gaseous MoH(cyclo[CH2CHCHCHCHCHCH])(OSiH3)(CO)2 was studied in ωB97X-D3(BJ), where its dipole moment equals 5.07 D.
an adatom of oxygen on the NiSi(111) surface terminated by a mixed nickel–silicon layer (axes b < a < c, the most weakly bound atom of an adsorbed layer of 5.2 O atoms/nm² (4 per cell), with the others left on the surface, most stable site) was studied in rev-vdW-DF2 (remark: the layer reconstructs the surface, and other reconstructions may be lower), where its largest displacement of a host atom (in the cell, from all its O atoms together) equals 1.21 Å and its strain energy of the host lattice (in the cell, from all its O atoms together) equals 1.68 eV.